When MoCl5 adsorbed on a full inhibitor layer of thiophene (bound by thiophene → C4H3S* + ½ H2; 3.9 per nm²) on clean TiN(100) (1.78 nm² of surface per supercell) is calculated with r2SCAN+rVV10 (remark: not checked against measurements), the molecular ΔE$_{ads}$ (negative for binding) is -2.95 eV. When (1-ethyl-1,4-cyclohexadiene)(ethylbenzene)ruthenium adsorbed on a full inhibitor layer of butanal (bound by butanal → C4H7O* + ½ H2; 3.8 per nm²), less one molecule per cell, on clean Ru(0001) surface (1.57 nm² of surface per supercell) is calculated with rev-vdW-DF2//r2SCAN+rVV10 (remark: not checked against measurements), the molecular ΔE$_{ads}$ (negative for binding) is -0.77 eV. We ran optB88-vdW//r2SCAN+rVV10 on H2 adsorbed on a full inhibitor layer of chlorotrimethylsilane (bound by SiMe3Cl → SiC3H9* + Cl*; 2.0 per nm²) on clean Mo(110) surface (1.54 nm² of surface per supercell) (remark: r2SCAN+rVV10 missed its lab check on layers' densities and losses) and found that its molecular ΔE$_{ads}$ (negative for binding) is -0.10 eV. We ran optB88-vdW//r2SCAN+rVV10 on dicarbonyl(cyclopentadienyl)cobalt adsorbed on methylated amorphous SiO$_{2}$ with 2.8 Si-CH$_{3}$/nm² and 1.4 OH/nm² (model of SiOCH) (1.45 nm² of surface per supercell) (remark: not checked against measurements; one patch of a glass that a learned potential made; the slab may have a lower form) and found that its molecular ΔE$_{ads}$ (negative for binding) is -0.94 eV. When tetrakis(dimethylamido)hafnium adsorbed on a full inhibitor layer of benzenethiol (bound by PhSH → C6H5* + S* + ½ H2; 2.0 per nm²) on bare W(110) (1.48 nm² cell) is calculated with rev-vdW-DF2//r2SCAN+rVV10 (remark: not checked against measurements), the molecular ΔE$_{ads}$ (negative for binding) is -0.86 eV. When HfCl4 adsorbed on amorphous Si3N4 with 4.3 F and 4.3 NH per nm² (1.16 nm² cell) is calculated with optB88-vdW//r2SCAN+rVV10 (remark: not checked against measurements; one patch of a glass that a learned potential made; the slab has a lower form), the molecular ΔE$_{ads}$ (negative for binding) is -0.99 eV. When MoCl5 adsorbed on a full inhibitor layer of 1-octanethiol (bound by OctSH + OH* → C8H17S* + H2O; 4.5 per nm²) on a-Al$_{2}$O$_{3}$ with a surface OH coverage of 7.2 per nm² (1.11 nm² of surface per supercell) is calculated with r2SCAN+rVV10 (remark: not checked against measurements; one patch of a glass that a learned potential made; the slab has a lower form), the molecular ΔE$_{ads}$ (negative for binding) is -0.52 eV. We ran ωB97M-V//r2SCAN+rVV10 on (cyclopentadienyl)tris(dimethylamido)hafnium adsorbed on a full inhibitor layer of ethanethiol (bound by EtSH + OH* → C2H5S* + H2O; 3.3 per nm²), less one molecule per cell, on amorphous HfO2 with 6.7 OH per nm² (1.19 nm² cell) (remark: not checked against measurements; one patch of a glass that a learned potential made) and found that its molecular ΔE$_{ads}$ (negative for binding) is -1.40 eV. We ran HSE06-D3(BJ)//r2SCAN+rVV10 on MoO2Cl2 adsorbed on a full inhibitor layer of (dimethylamino)trimethylsilane (bound by SiMe3(NMe2) + H* → SiC3H9* + C2H7N; 3.4 per nm²) on amorphous InGaZnO4 with 6.9 OH per nm² (1.16 nm² cell) (remark: not checked against measurements; one patch of a glass that a learned potential made; the slab has a lower form) and found that its molecular ΔE$_{ads}$ (negative for binding) is -0.42 eV. We ran rev-vdW-DF2//r2SCAN+rVV10 on tricarbonyl(trimethylenemethane)ruthenium adsorbed on a full inhibitor layer of aniline (bound by aniline + OH* → C6H6N* + H2O; 2.7 per nm²), less one molecule per cell, on amorphous TiO2 with 4.1 OH per nm² (1.46 nm² cell) (remark: not checked against measurements; one patch of a glass that a learned potential made) and found that its molecular ΔE$_{ads}$ (negative for binding) is -0.64 eV. We ran ωB97M-V//r2SCAN+rVV10 on bis(tert-butylimido)bis(dimethylamido)molybdenum adsorbed on AlN(0001), with NH2 on three in four of the top Al atoms and NH3 on the rest (1.00 nm² cell) (remark: not checked against measurements; crowded by its periodic images; the polar slab has an unscreened field) and found that its molecular ΔE$_{ads}$ (negative for binding) is -1.08 eV.